Computed values

| compound | case | functional | result |
|---|---|---|---|
| gaseous OEt⁻ | singlet, anion of: ethoxyl radical | ωB97X-D3(BJ) | net Hirshfeld charge on the CH3 fragment -0.19 e; net Hirshfeld charge on the CH2 fragment -0.21 e; Hirshfeld charge of the oxygen atom -0.60 e |
| gaseous MeCN⁺ | doublet, cation of: acetonitrile | ωB97X-D3(BJ) | net Hirshfeld charge on the CH3 fragment 0.51 e; Hirshfeld net atomic charge of the C with no bonded H neighbors 0.35 e; Hirshfeld charge of the nitrogen atom 0.14 e; unpaired spin population on the CH3 group from Hirshfeld analysis 0.15; Hirshfeld N_α − N_β for the C atom bearing no H 0.24; Hirshfeld spin density on N 0.61 |